Calculated properties

interfacial Si hop via Si⁰-Si³⁺-O in Si(111)/SiO2 (model A, entry #12, 2.39 Å Si-Si bond, 133° Si-O-Si angle) by PET-MAD (a learned potential) => formation energy relative to the atom in crystalline Si 3.97 eV, energy change in the hop -0.276 eV
O2 on a one-atom-thick Pt overlayer on Ru(0001) in the presence of 1/4 ML of O adatoms by the mean of r2SCAN and BEEF-vdW => O2 dissociation barrier 1.3 eV, O2 dissociative adsorption energy 0.634 eV, work function before O2 arrives 6.14 eV